First-principles data

Within revPBE, CaFCl (11-20) (space group P6_3/mmc) (5.9 Å film) (remark: doubtful: it includes the strain energy of another functional's geometry) is found to have a surface formation energy of 0.37 J/m2. The (101) surface of Y2BiO2 (space group I4/mmm) (3.7 Å film) was studied in r2SCAN, where its surface formation energy equals 0.90 J/m2. InCu2Sb (11-20) (space group P-6m2) (8.4 Å film) was studied in r2SCAN+rVV10, where its work function Φ equals 4.60 eV. ordered Sn1.5Ge1.5N4 (space group P-6) was studied in HSE06, where its calculated band-gap energy equals 2.06 eV. The (11-20) surface of WMoN2 (space group P-6m2) (5.7 Å film) was studied in PBE, where its average DOS within approximately ±0.2 eV of the Fermi level equals 0.386 states/eV per atom. Zr_Ti in ordered Hf0.5Ti0.5N (space group P4/mmm) (25% Zr) was studied in PBEsol, where its average DOS within approximately ±0.4 eV of the Fermi level equals 0.395 states/eV per atom. A film with its surfaces parallel to the (101) planes of BaZn2As2 (about 12 Å thick (on the ordered crystal's own axes), with P for the outermost As) was studied in PBEsol, where its ionisation energy equals 4.36 eV. Y2ScInGa2N6 (space group Cm) was studied in r2SCAN, where its volume per atom equals 12.3 Å3/atom.